Simulation summary

GAM run on Ba2CuO2Cl2 (I4/mmm, #139) finished: density of states N(E) averaged over approximately EF ± 0.2 eV = 0.135 states/eV per atom
SCAN run on Ru2Si (P-62m, #189) finished: density of states N(E) averaged over approximately EF ± 0.2 eV = 1.178 states/eV per atom
r²SCAN-L run on Al2F3 (C2/m, #12) finished: density of states N(E) averaged over approximately EF ± 0.2 eV = 0.058 states/eV per atom
r2SCAN run on TaMoNiAl (F-43m) finished: density of states N(E) averaged over approximately EF ± 0.2 eV = 0.343 states/eV per atom, avg. Fermi velocity vF = 2.244 10⁵ m/s
HSE06 run on Ca2RuCoSn4 (Amm2, #38), +1.5% biaxial strain parallel to (001), zero out-of-plane strain finished: density of states N(E) averaged over approximately EF ± 0.2 eV = 0.419 states/eV per atom, strain energy Es = 6.032 meV/atom, mean in-plane normal stress in the tension-positive convention = 2.910 GPa
PBEsol run on Sr2Pt3LiAs4 (P-4m2, #115) finished: density of states N(E) averaged over approximately EF ± 0.2 eV = 0.349 states/eV per atom
rev-vdW-DF2 run on GeO2 (Fm-3m, #225) finished: density of states N(E) averaged over approximately EF ± 0.2 eV = 0.116 states/eV per atom
PBEsol run on TiCoGe (P-62m, #189), uniaxial strain ∥ [0001]: -0.8% finished: density of states N(E) averaged over approximately EF ± 0.2 eV = 0.839 states/eV per atom, spin polarisation of the electronic states near the Fermi level = 7.68 %, maximum site-projected spin moment = 0.199 μ_B, strain energy Es = 0.435 meV/atom, uniaxial stress σ (positive in tension) = -1.243 GPa
r2SCAN run on Ni2CoPb (F-43m) finished: density of states N(E) averaged over approximately EF ± 0.2 eV = 0.843 states/eV per atom, avg. Fermi velocity vF = 4.123 10⁵ m/s, spin polarisation of the electronic states near the Fermi level = -48.60 %, maximum site-projected spin moment = 1.778 μ_B
PBEsol run on Sc4SnSe3 (Cmmm, #65), biaxial ε∥ = -1.5%, (010) plane finished: density of states N(E) averaged over approximately EF ± 0.2 eV = 0.458 states/eV per atom, strain energy Es = 6.595 meV/atom, mean in-plane normal stress in the tension-positive convention = -3.518 GPa
PBEsol run on InTe2 (C2/m, #12) finished: density of states N(E) averaged over approximately EF ± 0.2 eV = 0.353 states/eV per atom
HSE06 run on CeIrAl4Ga2 (P4/mmm, #123), in the CeIrAl4Si2 lattice (remark: doubtful: a missing or small moment may come from starting with too little spin, or none) finished: density of states N(E) averaged over approximately EF ± 0.2 eV = 0.297 states/eV per atom